DFT results

rock salt GaN with Mg on 8.33% of the cation sites and Ta on 4.17% of the cation sites, stress-free, one quasi-random Ga42Mg4Ta2N48 cell by DFT (r2SCAN) (remark: not checked against measurements) => lattice constant a 4.243 Å
anatase TiO2 with 1 La for Ti and 1 interstitial Li in 16 formula units, lowest arrangement found, stress-free, space group P1, the ideal anatase cell's axes a ≤ b by DFT (PBEsol) (remark: not checked against measurements) => lattice constant a 3.797 Å, lattice constant b 3.822 Å, lattice constant c 9.896 Å, volume per formula unit 35.90 Å³, largest deviation of a cell angle from 90° 0.2 degrees
zinc blende Zn0.67Mg0.33O with Al on 12.5% of the cation sites and compensating vacancies on 6.25% of the cation sites, stress-free, one quasi-random Zn23Mg16Al6O48 cell by DFT (r2SCAN) (remark: not checked against measurements) => lattice constant a 4.524 Å
GaN, layered hexagonal, buckling suppressed by constraint, cation-site dopants Mg (8.33%) and Ti (8.33%), -2% biaxial strain relative to the wurtzite phase's (0001) plane, one Ga40Mg4Ti4N48 SQS cell by DFT (PBEsol) (remark: not checked against measurements) => lattice constant a 3.145 Å, lattice constant c 5.157 Å
polar orthorhombic (Pca21) Hf0.75Zr0.25O2 with Ca on 3.12% of the cation sites and compensating vacancies on 1.56% of the O sites, stress-free, one quasi-random Hf23Zr8CaO63 cell by r2SCAN+rVV10 (remark: not checked against measurements) => lattice constant a 5.244 Å, lattice constant b 5.033 Å, lattice constant c 5.073 Å
rs-AlN with 8.33 cation% Be and 8.33 cation% Ge, fully relaxed, single Al40Be4Ge4N48 SQS by DFT (r2SCAN) (remark: not checked against measurements) => lattice constant a 4.040 Å
polar Pca2₁ phase of Hf0.5Zr0.5O2 with 6.25 cat.% Mg and 12.5 cat.% Ta, fully relaxed, single Hf13Zr13Ta4Mg2O64 SQS by r2SCAN+rVV10 (remark: not checked against measurements) => lattice constant a 5.236 Å, lattice constant b 5.008 Å, lattice constant c 5.044 Å
zinc blende ZnS with Ca on 16.7% of the cation sites, stress-free, one quasi-random Zn40Ca8S48 cell by r2SCAN+rVV10 (remark: not checked against measurements) => lattice constant a 5.502 Å
Ruddlesden-Popper Sr4Ti3O10 with 1 La for Sr and 1 Sc for Ti in 2 formula units, lowest arrangement found, stress-free, space group P1, the ideal Ruddlesden-Popper cell's axes a ≤ b by DFT-LDA (remark: not checked against measurements; the Ruddlesden-Popper cell can't hold tilts that may lower it) => lattice constant a 3.866 Å, lattice constant b 3.873 Å, lattice constant c 27.939 Å, volume per formula unit 209.16 Å³, mean bond angle at the anions that join octahedra 168.2 degrees, largest deviation of a cell angle from 90° 0.3 degrees
layered hexagonal (held flat) Al0.67Sc0.33N with Mg on 4.17% of the cation sites and Hf on 4.17% of the cation sites, stress-free, one quasi-random Al28Sc16Hf2Mg2N48 cell by DFT (r2SCAN) (remark: not checked against measurements) => lattice constant a 3.465 Å, lattice constant c 4.321 Å
ZnS (wurtzite), Cd content 50% of cation sites, fully relaxed, single Zn24Cd24S48 SQS by DFT-LDA (remark: not checked against measurements) => lattice constant a 3.903 Å, lattice constant c 6.387 Å
AlN (wurtzite), Fe content 25% of cation sites, fully relaxed, single Al36Fe12N48 SQS by DFT (r2SCAN) (remark: not checked against measurements; an electronic state is unsure) => lattice constant a 3.144 Å, lattice constant c 5.031 Å
cubic zinc-blende AlN with 4.17% of the cations substituted by In and 4.17% by Lu, fully relaxed, single Al44In2Lu2N48 SQS by DFT (r2SCAN) (remark: not checked against measurements) => lattice constant a 4.426 Å
ZnS (wurtzite), Mg content 50% of cation sites, fully relaxed, single Zn24Mg24S48 SQS by hybrid DFT (HSE06) (remark: not checked against measurements) => lattice constant a 3.930 Å, lattice constant c 6.373 Å
polar orthorhombic (Pca21) ZrO2 with Al on 6.25% of the cation sites and H on 3.12% of the anion sites, stress-free, one quasi-random Zr30Al2O62H2 cell by DFT-LDA (remark: not checked against measurements) => lattice constant a 5.207 Å, lattice constant b 4.990 Å, lattice constant c 4.993 Å
perovskite CaTiO3 supercell of 8 formula units with 1 Ti replaced by Ga and another 1 by Ta, zero-stress geometry in P1, lowest-energy atomic arrangement found, axes chosen so that apc ≤ bpc ≤ cpc by r2SCAN+rVV10 (remark: not checked against measurements) => lattice constant a 3.813 Å, lattice constant b 3.824 Å, lattice constant c 3.826 Å, volume per formula unit 55.77 Å³, mean bond angle at the anions that join octahedra 153.7 degrees, largest deviation of a cell angle from 90° 1.0 degrees